Computed values

| Compound | Symmetry | Case | Functional | Remark | Result |
|---|---|---|---|---|---|
| Pb3Mn3P2TeO14 | P321 | neutral Te-on-Pb antisite, 46-atom cell | vdW-DF2 | not the ground state | net spin moment of the cell 30 μB; largest spin moment on one atom 4.411 μB |
| Ni9Y2Mg | #160 | - | DFT-r2SCAN | - | bulk modulus 146 GPa |